Calculated properties

Crystal & Space group & Method & Formation energy [eV per atom] & expt. \\
\hline
orthorhombic F7ThTl3 & Cmcm, #63 & r2SCAN+rVV10 & -3.11 & - \\
Ni$_2$AlSi & P4/mmm & r2SCAN meta-GGA & -0.54 & - \\
VI2 & P2/m & r2SCAN+rVV10 & -0.81 & VI2 (P-3m1): formation enthalpy -262 kJ/mol (298 K) \\
TiVRh$_4$Ga$_2$ & P4/mmm & DFT (PBE) & -0.66 & - \\